First-principles data

| formula | space group | system | method | remark | result |
|---|---|---|---|---|---|
| gas-phase protolytic ligand exchange between AlF3 and (CH3)2NNH2 forming Al(CH3N(CH3)NH)F2 and HF | - | - | collision-limit rate theory on CCSD(T)//ωB97X-D3(BJ) | the same calculation in ωB97M-V missed its lab check on rates; no saddle was found, and the real rate may be far lower; the pair may be trapped as a complex | log10 of the upper-bound bimolecular rate constant in cm³/(molecule·s) at 100 °C (high-pressure limit) -18.0; log10 of the upper-bound bimolecular rate constant in cm³/(molecule·s) at 200 °C (high-pressure limit) -16.3; log10 of the upper-bound bimolecular rate constant in cm³/(molecule·s) at 300 °C (high-pressure limit) -15.2; log10 of the upper-bound bimolecular rate constant in cm³/(molecule·s) at 400 °C (high-pressure limit) -14.4 |
| 4H-SiC | - | pair made of an interstitial F atom and an interstitial O atom (F_i–O_i), 4H polytype, charge 0, spin 1/2, about Cs symmetry, nucleus: O with 1 C at 1.40 Å and 2 Si at 1.75 to 1.76 Å, part of the defect, 1.4 Å from the atom with the most spin | HSE06 | this charge is never the stable one | p-orbital spin population in the atom's PAW sphere 0.034 electrons |
| near-interface oxygen vacancy in a-Al2O3/a-InGaZn4O7 | - | 0.2 Å from interface 2 in a-InGaZn4O7, coordinated by 1 Al, 1 In and 1 Zn | TASK | one site in one model; a lower structure may be missing; the same calculation in HSE06 missed its lab check | effective correlation energy U_eff at charge state +1 -0.36 eV |
| Mo | Im-3m | freestanding 1.12-nm-thick (110)-oriented thin film, thickness: 5 atomic layers, top-side adsorbate: ordered F at 7.1 atoms/nm², temperature: 300 K, transport direction: [1-1-1] | RPBE on rescaled r²SCAN geometries | not checked against measurements | conductance per unit width in the ballistic limit (Fermi energy shifted by -0.2 eV) 15.2 G₀/nm; conductance per unit width in the ballistic limit (Fermi energy shifted by -0.1 eV) 15.5 G₀/nm; conductance per unit width in the ballistic limit (Fermi energy shifted by +0.1 eV) 15.2 G₀/nm; conductance per unit width in the ballistic limit (Fermi energy shifted by +0.2 eV) 16.0 G₀/nm |
| D8m W5Si3 | - | - | PBEsol | not checked against measurements | combined area of the spin-up and spin-down Fermi surfaces 20.2 Å⁻²; mean Fermi velocity v_F 4.05 ×10⁵ m/s; electronic density of states at the Fermi energy, N(E_F) 0.496 states/(eV atom) |
| 2L MoS2 (3R, AbA/BcB) | - | site order: bottom to top, uppercase = anion | HSE06 on r²SCAN+rVV10 geometries | not checked against measurements | absolute Γ-point VBM position (referenced to the vacuum above) -5.979 eV; proportion of the valence-band-edge state localised in layer 1 from the bottom 47 %; proportion of the valence-band-edge state localised in layer 2 from the bottom 53 %; energy of the conduction band bottom at K with the top-side vacuum level set to zero -4.263 eV; CBM weight on layer 1 from the bottom 100 %; CBM weight on layer 2 from the bottom 0.00 % |
| Cu(111) (clean surface) | - | H2 adsorbed on a full inhibitor layer of 2,2,6,6-tetramethyl-3,5-heptanedione (enol) (bound by Hthd → C11H19O2* + ½ H2; 1.3 per nm²), 1.48 nm² supercell | rev-vdW-DF2//r²SCAN+rVV10 | r2SCAN+rVV10 missed its lab check on layers' densities and losses | molecular adsorption energy (negative if bound) 0.04 eV |
| gas-phase ion-pair formation e⁻ + Ru(CO)3(PMe3) → Ru(CO)2(PMe3)⁻ + CO⁺ + e⁻ | - | - | r²SCAN-D4//ωB97X-D3(BJ) | not checked against measurements | 0 K thermochemical limit for the reaction 14.73 eV |
| InP | F-43m | (110) APB, after in-plane rigid-body translation from the ideal structure, free electron concentration 10×10²⁰ cm⁻³ | r2SCAN | not checked against measurements | fault energy per unit area 424 mJ/m² |
| wurtzite CoO(0001) with 5.7 bridging OH per nm² (a model of cobalt's native oxide) versus amorphous SiO2 with 4.1 OH per nm² | - | initial uptake of MoCl5 with no inhibitor, precursor gas at 10 Pa | transition-state theory on HSE06-D3(BJ)//r²SCAN+rVV10 (no better than guessing on published processes) | r2SCAN+rVV10 missed its lab check on sticking probabilities; first steps on ideal surfaces, not a film's selectivity; one patch of a glass that a learned potential made; the slab has a lower form; this approach missed its lab check on selectivity; uptake on SiO2 may be too low; uptake on oxidised Co may be too high | log₁₀ of the uptake selectivity ratio, oxidized Co over SiO2, at 250 °C 0.3; log₁₀ of the uptake selectivity ratio, oxidized Co over SiO2, at 400 °C 1.1; log₁₀ of the uptake selectivity ratio, oxidized Co over SiO2, at 550 °C 1.6 |
| gaseous HfI | - | name: hafnium monoiodide | CCSD(T)//ωB97X-D3(BJ) | not checked against measurements | adiabatic electron affinity 0.82 eV |
| amorphous In-Ga-O with In:Ga = 1:1 | - | In atom (bonded to 5 O and 1 H; to 6 O without the defect; 2.00 Å from the defect) at interstitial H (charge -1; as H on metal; nearest metals Ga at 1.7 Å, In at 2.0 Å, Ga at 2.7 Å, In at 3.3 Å and In at 3.3 Å) | LAK on r²SCAN geometries | such values missed their lab check, which had only other elements; a learned potential made the glass; usually not the lowest form at this charge | nuclear quadrupole interaction constant C_Q(¹¹⁵In) -333 MHz |